The ligand transfer F* + SnCl4 → Cl* + SnFCl3, which hands Cl to a top Hf atom (originally bonded to 5 F and 3 O) on surface-fluorinated monoclinic HfO$_{2}$($\bar{1}$11) (F coverage: 18.3 atoms/nm²) (lateral cell area of 1.31 nm²) was studied in HSE06-D3(BJ)//r²SCAN+rVV10 (remark: r2SCAN+rVV10 missed its lab check on barriers; a higher saddle may lie on the way; a lower path may exist; a more strongly bound state lies off this path; the saddle may be that of another motion; the starting site has a lower form; the surface is metastable, as it has a lower form), where its overall barrier (largest rise from any state to a later one, desorption included) equals 1.40 eV.